Simulation summary

- Mn-for-Ni substitution at the Σ7 (321)[-111] STGB of CsCl-type NiAl, one segregated atom for every 0.92 nm² of boundary: PBEsol (remark: not checked against measurements) minimum segregation energy over all sites, relative to a substitutional site in bulk NiAl (negative if bound) -0.26 eV